Simulation summary

## a-Mo-N-W (33 at.% N and 20 at.% W, balance Mo)
r²SCAN results
remark: a learned potential made the glass
density: 11.10 g/cm³
mean coordination: 9.89
mean bond length: 2.634 Å
formation energy: -0.0564 eV/atom

## amorphous lanthanum titanium tellurium oxide (La0.58Ti0.08Te0.34O1.71)
r²SCAN results
remark: a learned potential made the glass
static dielectric constant: 19.6